Calculated properties

TaGe$_{32}$Si$_{31}$ in P$\bar{4}$3m was studied in r2SCAN meta-GGA (remark: the magnetic order is undecided), where its total magnetic moment per atom equals 0.02 μB/atom.
Within DFT (PBEsol), Y4Sb3Se in Cmmm is found to have a total magnetic moment per atom of 0.00 μB/atom.
Within r2SCAN+rVV10, Bi$_{4}$As$_{2}$S$_{3}$ in R$\bar{3}$m is found to have a total magnetic moment per atom of 0.00 μB/atom.
Within r2SCAN meta-GGA, ZrCoGa in Imma is found to have a total magnetic moment per atom of 0.00 μB/atom.